Task: estimate the r²SCAN result for strontium magnesium germanide (SrMg4Ge) [Cmcm].
Answer: density 2.90 g/cm³, signed distance to the hull of all other phases (positive above) 49 meV/atom, E_coh 2.36 eV per atom and DOS at the Fermi level 0.32 per eV per atom

Task: estimate the r²SCAN result for HO3Pa2 [P-4m2].
Answer: average volume per atom 13.5 A^3/atom